{"formula": "gas-phase ligand-exchange reaction PtCl2(CO)2 + SiH3N(CH3)2 → Pt(N(CH3)2)Cl(CO)2 + SiH3Cl", "xc": "ωB97M-V//ωB97X-D3(BJ)", "Eckart tunneling correction factor for the highest transition state at 100 °C": 1, "Eckart tunneling correction factor for the highest transition state at 200 °C": 1, "Eckart tunneling correction factor for the highest transition state at 300 °C": 1, "Eckart tunneling correction factor for the highest transition state at 400 °C": 1}
{"formula": "the reaction MoOCl4* → MoCl4* + O* on Mo(110) precovered with 23.2 B per nm²", "case": "1.12 nm² cell", "xc": "r2SCAN+rVV10//rev-vdW-DF2", "remark": "the same calculation in rev-vdW-DF2 missed its lab check on clean surfaces' barriers; an adsorbed state may be short-lived; an earlier saddle may be higher", "activation energy from the adsorbed reactant [eV]": 0.97}
{"formula": "a-InGaZnO (In:Ga:Zn = 3:1:2)", "case": "In atom (neighbours O at 2.06, 2.09, 2.17 and 2.20 Å; H at 1.94 and 1.97 Å; nearest metal Zn at 3.02 Å; 1.92 Å from the defect) at an O vacancy holding two H (charge 0; as two H on metals; the missing O was bonded to 4 In; nearest metals In at 1.9 Å, In at 2.2 Å, In at 2.4 Å, In at 2.4 Å and Ga at 3.4 Å)", "xc": "LAK ΔSCF on r2SCAN geometries", "remark": "not checked against measurements; a learned potential made the glass", "XPS chemical shift ΔEb of the In 3d level relative to its mean in the defect-free film [eV]": -0.10}
{"formula": "a-InGaZnO (In:Ga:Zn = 1:3:2)", "case": "O atom (bonded to 2 Ga and 1 Zn at 1.84 to 2.01 Å) (the lower in coupling of 2 such), melt-quench model no. 2, without defects", "xc": "DFT (r2SCAN)", "remark": "such values missed their lab check; a learned potential made the glass", "nuclear quadrupole coupling constant C_Q of ¹⁷O [MHz]": 4.92, "electric field gradient asymmetry parameter": 0.53}
{"formula": "TiN(001)/m-ZrO2(010)/TiN(001) stack with 5.5 extra O atoms per nm²", "case": "added O atom (bonded to 1 Ti at 1.76 Å and 1 Zr at 2.00 Å with an angle of 135°; 1.8 Å into the monoclinic ZrO2(010) from the electrode's outer plane) at interstitial O (1.8 Å into the monoclinic ZrO2(010) from the electrode's outer plane) in a stack", "xc": "DFT (r2SCAN)", "remark": "one small model of the interface; includes a wider rearrangement of the stack", "topological (Bader) charge of O in the ground state [e]": -1.11, "electron gain Δn at the core-hole site (bands within ~1 eV of EF)": 0.00}
{"formula": "amorphous SrTiO3", "case": "reaction Sr-O + H2O → Sr-OH + H-O of one molecule with one Sr-O bond, at one 2.59 Å bond picked as typical, with the attacked Sr bonded to 7 O, and the leaving O to 1 Ti and 3 Sr at angles of 89°, 97° and 110° to the bond", "xc": "r2SCAN+rVV10", "remark": "this method missed its lab check on reaction energies; a learned potential made the glass; other bonds change too; the search is unsure in glasses with a metal; the attacked bond doesn't fully break", "reaction energy ΔE referenced to the isolated molecule and the bare glass, negative if favorable [eV]": 0.03}
{"formula": "vacant O site with 2 hydrogen atoms introduced, located close to where amorphous Al2O3 meets the (001) face of bixbyite In2O3", "case": "1.2 Å deep in a-Al2O3, measured from interface 1", "xc": "DFT (r2SCAN)", "remark": "one site in one model; shallow levels aren't counted; the passivant doesn't stay bonded at the defect; includes a wider rearrangement of the stack; its depth differs with its charge", "equilibrium charge state at any Fermi energy within the band gap of bixbyite-phase In2O3 [e]": 4}
{"formula": "AlMe3 adsorbed on α-cristobalite SiO2(101) with 4.9 single silanols per nm²", "case": "molecular adsorption, coverage 0.61 nm⁻²", "xc": "HSE06-D3//r2SCAN+rVV10", "remark": "the same calculation in r2SCAN+rVV10 missed its lab check; counts from the monomer, though the vapour can be largely dimers", "binding energy to the surface (negative if bound) [eV]": -1.16}
{"formula": "gas-phase reaction GaH3(PH3) → GaH3 + PH3", "xc": "a collision-limit estimate on ωB97M(2)//PBE0-D3(BJ)", "remark": "not checked against measurements", "log10 of an upper bound on the high-pressure rate constant in s⁻¹ at 200 °C": 10.9, "log10 of an upper bound on the high-pressure rate constant in s⁻¹ at 300 °C": 11.8, "log10 of an upper bound on the high-pressure rate constant in s⁻¹ at 400 °C": 12.3}
{"formula": "cubic tantalum", "sg": "No. 229", "case": "step running along the [001] direction on the (110) facet, 13-fold coordinated Ta atom (neighbors within 3.41 Å) on the stepped (750) surface with 13.9 Å wide terraces and unreconstructed single-layer steps", "xc": "DFT-PBEsol", "atomic shift from the bulk-truncated position perpendicular to the vicinal plane (positive toward the vacuum) [Å]": -0.02, "mean signed deviation of bond lengths from their bulk values [%]": -0.8, "centre of the occupied d band (εd − EF) [eV]": -1.84}
{"formula": "Si adatom on CuAl2-structured Hf2Si(101) with mixed Hf–Si termination", "case": "most stable termination, unreconstructed", "xc": "DFT-PBEsol", "remark": "not checked against measurements; this ideal face wouldn't be stable in equilibrium", "effective formation energy at 300 °C relative to the stoichiometric bulk crystal [eV]": -0.83}
{"formula": "the gas-phase ligand exchange HfF4 + SiH2Cl2 → HfClF3 + SiH2ClF", "xc": "ωB97M-V//ωB97X-D3(BJ)", "remark": "not checked against measurements", "H(products) − H(reactants) at 298 K [kJ mol⁻¹]": -22.5, "reaction Gibbs energy ΔrG at 100 °C and 1 bar [kJ mol⁻¹]": -28.5, "reaction Gibbs energy ΔrG at 200 °C and 1 bar [kJ mol⁻¹]": -29.9, "reaction Gibbs energy ΔrG at 300 °C and 1 bar [kJ mol⁻¹]": -31.3, "reaction Gibbs energy ΔrG at 400 °C and 1 bar [kJ mol⁻¹]": -32.6}
{"formula": "*CHCHCO + *O → *CCHCO + *OH on Ni(111)", "xc": "harmonic transition-state theory on RPBE//rev-vdW-DF2", "log10 of the forward rate constant in s⁻¹ at 200 °C, per site at unit coverages": -0.3, "log10 of the forward rate constant in s⁻¹ at 300 °C, per site at unit coverages": 2.0, "log10 of the forward rate constant in s⁻¹ at 400 °C, per site at unit coverages": 3.7, "base-10 logarithm of the per-site reverse rate constant in s⁻¹ at 300 °C and unit coverages": 4.7}
{"formula": "silicon", "case": "defect pair of C at an interstitial site and substitutional N, energetically preferred configuration in each charge state", "xc": "hybrid DFT (HSE06)", "relaxation volume (charge state -1, electron reservoir at the VBM) [Å^3]": -23.1, "relaxation volume in charge state -1 with the Fermi level at the conduction band minimum [Å^3]": -20.2, "(dE_f/dε_∥)_min over orientations, (001) biaxial strain, tension positive, q = -1, EF = E_VBM [meV/%]": 79, "largest (most positive) strain derivative of the formation energy among defect orientations, (001) biaxial tension, charge state -1, Fermi level at the valence band maximum [meV/%]": 353, "strain sensitivity of the defect formation energy under [110] uniaxial tensile stress, signed minimum over orientations (q = -1, Fermi level at VBM) [meV/%]": 18, "maximum strain derivative of the defect formation energy over orientations, uniaxial tension along [110], charge state -1, Fermi level at the VBM [meV/%]": 222}
{"formula": "fluorite PtAl2(110) with one adsorbed O atom per cell", "case": "148 Å² surface cell", "xc": "LAK + Boltzmann transport", "remark": "the same calculation in r2SCAN missed its lab check on pure metals", "diffusivity of surface scattering, 1 - p (0 if perfectly specular)": 0.524, "one surface's contribution to (ρ − ρ0)d in a thick film, averaged over all current directions [μΩ cm nm]": 7.63, "(ρ − ρ_bulk)·d per surface of a thick film, current parallel to [1-10] [μΩ cm nm]": 7.05, "(ρ − ρ_bulk)·d per surface of a thick film, current parallel to [001] [μΩ cm nm]": 8.22, "non-specular (diffuse) scattering cross section per defect [Å²]": 25.0, "Δ(ρt)/nd with nd in nm⁻² (clean surface as reference) [μΩ cm nm]": 3.64}
{"formula": "Er-substituted polar orthorhombic HfO2 with Er on 12.5% of cation sites and 3.12% of the O sites vacant to compensate it", "case": "zero external stress, single Hf28Er4O62 SQS cell, concerted ferroelectric switching via tetragonal geometry", "xc": "HSE06 on r2SCAN+rVV10 geometries", "remark": "4f levels left out", "computed band gap (at the transition state) [eV]": 5.6}
{"formula": "zircon-type hafnium silicate", "case": "Hf vacancy, charge -1, spin 1/2, about C1 symmetry, nucleus: Hf with 8 O at 1.97 to 2.36 Å, 2.36 Å from the atom with the most spin", "xc": "hybrid DFT (HSE06)", "remark": "this charge is never the stable one; the isotropic part lacks core polarization", "¹⁷⁷Hf A-tensor eigenvalue of smallest magnitude [MHz]": -11.5, "intermediate-magnitude principal value of the ¹⁷⁷Hf hyperfine tensor [MHz]": -11.8, "largest-magnitude principal value of the ¹⁷⁷Hf hyperfine tensor [MHz]": -13.1}
{"formula": "PCl3 adsorbed on Ru(0001), with a quarter layer of O in hcp hollows (2×2)", "case": "coverage 0.99 per nm², intact", "xc": "r2SCAN+rVV10", "remark": "at best metastable, as a reacted form is lower in r2SCAN+rVV10", "shortest P_ads–Ru_surf bond distance [Å]": 2.22, "largest Δd(P-Cl) on adsorption [Å]": 0.004}
{"formula": "β-Si3N4(0001) with 6.0 surface NH2 and 6.0 surface NH species per square nanometre", "case": "reaction N-Ta(NMe2)4* + NH3 → N-Ta(NH2)(NMe2)3* + HNMe2 (co-reactant's ligand exchange; following N-H* + Ta(NMe2)5 → N-Ta(NMe2)4* + HNMe2; the grafted Ta is bonded to one NH of the surface), 1.50 nm² slab cell", "xc": "transition-state theory on ωB97M-V//r2SCAN+rVV10", "remark": "r2SCAN+rVV10 missed its lab check on barriers", "log₁₀ of the rate of crossing the barrier from the gas, per free site, in s⁻¹, at p = 1 Torr and T = 100 °C": -5.7, "log₁₀ of the rate of crossing the barrier from the gas, per free site, in s⁻¹, at p = 1 Torr and T = 200 °C": -4.2, "log₁₀ of the rate of crossing the barrier from the gas, per free site, in s⁻¹, at p = 1 Torr and T = 300 °C": -3.2, "log₁₀ of the rate of crossing the barrier from the gas, per free site, in s⁻¹, at p = 1 Torr and T = 400 °C": -2.4, "log10[k(100 °C)/s⁻¹], starting from the adsorbed state": 0.1, "log10[k(200 °C)/s⁻¹], starting from the adsorbed state": 2.4}
{"formula": "otherwise H-covered Si(001)-2×1", "case": "reaction SiHCl(g) → SiHCl* (addition to dangling bonds; the Si atom bridges the two sites) at the two atoms of one dimer (bare Ge and bare Ge), 2.36 nm² cell", "xc": "ωB97M-V//r2SCAN+rVV10", "remark": "not checked against measurements; one of the step's bonds has already formed", "reactant adsorption energy (negative if bound) [eV]": -1.90}
{"formula": "single Ir adatom at an In-substituted B-type step of Ir(111), with every second edge atom replaced by In", "xc": "transition-state theory on r2SCAN+rVV10", "remark": "this method missed its lab check on barriers; the adatom is metastable, as it's lower once it enters or rearranges the surface; the added element's arrangement is assumed", "per-path rate constant for interlayer hopping down the step at 25 °C [s⁻¹]": 3.8e-05, "per-path rate constant for interlayer hopping down the step at 100 °C [s⁻¹]": 0.085, "per-path rate constant for interlayer hopping down the step at 250 °C [s⁻¹]": 560, "per-path rate constant for interlayer hopping down the step at 400 °C [s⁻¹]": 73000}
{"formula": "4H-SiC", "sg": "P63mc", "case": "Mo on Si's site, on the 2a site with 4 C neighbours at a mean 1.88 Å, with the pure elements as reservoirs", "xc": "r2SCAN with HSE06 band edges", "remark": "not checked against measurements", "defect formation energy at mid-gap [eV]": 3.82, "most stable charge state with the Fermi level at midgap [e]": 0.00}
{"formula": "gas-phase dissociative ionization e⁻ + SnH2(PMe3) → SnH(PMe3) + H⁺ + 2 e⁻", "xc": "ωB97M-V//ωB97X-D3(BJ)", "remark": "not checked against measurements", "thermochemical threshold at 0 K [eV]": 16.17}
{"formula": "tetragonal GeSi3", "sg": "No. 115", "case": "N at the Ge position, atomically ordered alloy", "xc": "DFT (r2SCAN)", "shortest N–Si bond length, q = +1 [Å]": 2.01, "off-center displacement of N (charge state +1) [Å]": 0.02, "shortest N–Si bond length, q = 0 [Å]": 1.84, "off-center displacement of N (charge state 0) [Å]": 0.62, "shortest N–Si bond length, q = -1 [Å]": 1.83, "off-center displacement of N (charge state -1) [Å]": 0.80}